Calculated properties

Task: estimate the rev-vdW-DF2 result for on Mo(321), the step SiHOC(CH<sub>3</sub>)(CHC(CH<sub>3</sub>)(O))(a) → acac(a) + SiH(a) (acac: acetylacetonate) (remark: this method missed its lab check; no saddle, as the path falls straight to the products; the top lies below the separated reactants or products).
Answer: barrier along the proposed path, relative to the adsorbed reactant -0.04 eV